Simulation summary

cubic NiAl (space group Pm-3m, No. 221), freestanding 0.72 nm (100) film, 5-atomic-layer slab, Al termination on both surfaces, ordered N overlayer adsorbed on the upper one at a coverage of 6.1 atoms/nm², 300 K, current ∥ [010]
functional: RPBE on rescaled r²SCAN geometries
remark: not checked against measurements; for the clean film: a slightly lower magnetic state may exist
ballistic conductance normalised by that of the bare film for the same transport direction: 0.677

fcc Cu(111) with one substitutional Si atom per cell in its top layer, lateral cell area of 89 Å²
functional: r2SCAN
remark: not checked against measurements
share of surface-reflected electrons that conserve k∥: 0.55
probability of electron reflection into another band: 0.00

amorphous organosilicate dielectric (SiCOH) averaging 0.33 methyl groups per silicon atom (simulated as Si30C10O55H30), reaction Si-O + H2O → Si-OH + H-O of one molecule with one Si-O bond, one 1.62 Å bond taken as typical, in a 132° Si–O–Si linkage with 4 O on the attacked Si and 2 Si on the leaving-group O, on reaching the transition state
functional: r²SCAN+rVV10
remark: the glass is a bond-switching model
imaginary frequency ν‡ with the rest of the glass network frozen: 245 cm^-1
distance between the attacked Si and the leaving O: 1.86 Å
separation between the Si under attack and the incoming molecule's O: 1.82 Å
distance of the transferred hydrogen atom from the molecule's oxygen atom: 1.47 Å
distance of the transferred hydrogen atom from the leaving oxygen atom: 1.05 Å

polar orthorhombic (Pca21) HfO2 with Y on 12.5% of the cation sites, Ce on 6.25% of the cation sites and compensating vacancies on 3.12% of the O sites, stress-free, one quasi-random Hf26Y4Ce2O62 cell, single domain, axis 1 the long one and 3 along the polarization as counted from fluorite
functional: LDA
remark: not checked against measurements; the polar phase is strongly distorted
stiffness tensor element c44: 74 GPa
stiffness tensor element c55: 62 GPa
stiffness tensor element c66: 77 GPa

Al(CH3)3Br* dissociation into Al(CH3)2Br* and CH3* on W(110)
functional: harmonic transition-state theory on optB88-vdW//rev-vdW-DF2
remark: the same calculation in rev-vdW-DF2 missed its lab check on barriers; a bond is so stretched that an adsorbate may be little more than its pieces; a reactant or product has no intact minimum
log10(kf/s⁻¹) at 200 °C: 12.3
log10(kf/s⁻¹) at 300 °C: 12.3
log10(kf/s⁻¹) at 400 °C: 12.4

amorphous oxide with a metal composition of In:Ga:Zn = 1:1:2, 13 O atoms (those within 4 Å of the defect) at interstitial H (charge -1; as H on metal; nearest metals Zn at 1.5 Å, In at 2.0 Å, In at 3.3 Å, Zn at 3.6 Å and In at 3.7 Å)
functional: r2SCAN
remark: not checked against measurements; a learned potential made the glass; usually not the lowest form at this charge; includes a lasting rearrangement of the glass; without the cell's charged background, about 0.2 eV higher per unit of positive charge
mean initial-state O 1s core-level shift (CLS) in binding energy vs. the same atoms without the defect: -0.14 eV

amorphous In-Ga mixed oxide with a molar In-to-Ga ratio of 1:1, metal with a share of the trapped electrons at interstitial H (charge -1; with two electrons trapped on metals)
functional: r²SCAN ΔSCF
remark: not checked against measurements; a learned potential made the glass; some sites may ionize in a larger cell; some sites aren't minima in HSE06; most sites include a lasting rearrangement of the glass; most sites are probably less stable than at charge +1
In 3d XPS BE shift variability between sites where the probed atom is In (1 SD, n = 23): 0.20 eV

reaction Ru(acac)3(g) → Ru(s) + 15/4 C2H4(g) + 6 CO(g) + 3/2 CH4(g), acac: acetylacetonate
functional: rev-vdW-DF2
remark: this method missed its lab check, putting depositions too far uphill
reaction energy from total electronic energies: 8.27 eV
reaction Gibbs energy at 200 °C with all gaseous species at partial pressures of 1 bar: -0.28 eV
reaction Gibbs energy at 300 °C with all gaseous species at partial pressures of 1 bar: -1.89 eV
reaction Gibbs energy at 400 °C with all gaseous species at partial pressures of 1 bar: -3.47 eV